Simulation summary

Task: estimate the optB88-vdW result for La at the Ca position in CaIn2Si2 (space group P4mm) (16.7% La doping).
Answer: density of states within about 0.4 eV of the Fermi energy 0.237 states/eV per atom

Q: What does revTPSS give for a neutral Cu vacancy (5-fold site) in SrCu2Sb2 (space group P4/nmm) (30 atoms per supercell)?
A: The density of states within about 0.4 eV of the Fermi energy is 0.312 states/eV per atom.

Task: estimate the PBE+D3(BJ) result for ordered Ta0.5Nb0.5S2 (space group P63/mmc).
Answer: density of states within about 0.4 eV of the Fermi energy 0.546 states/eV per atom

Q: What does GFN1-xTB (tight binding) give for B at the Si position in ordered Ge0.875Si0.125 (space group R3) (1 out of 4)?
A: The density of states within about 0.4 eV of the Fermi energy is 0.184 states/eV per atom.

Task: estimate the r2SCAN meta-GGA result for Na at the Zr position in Hf3ZrMo2N6 (space group R3) (1 out of 4).
Answer: density of states within about 0.4 eV of the Fermi energy 0.402 states/eV per atom

Q: What does DFT (PBE) give for C at the N position in Re2N (space group P63/mmc) (1 out of 8)?
A: The density of states within about 0.4 eV of the Fermi energy is 0.358 states/eV per atom.

Task: estimate the DFT-LDA result for a neutral N vacancy (site 1 of 4) in ZrTi2N3 (space group P2/m) (24-atom cell).
Answer: density of states within about 0.4 eV of the Fermi energy 0.411 states/eV per atom

Q: What does WC give for As at the S position in TaWS2Se2 (space group P-6m2) (25% As doping)?
A: The density of states within about 0.4 eV of the Fermi energy is 0.435 states/eV per atom.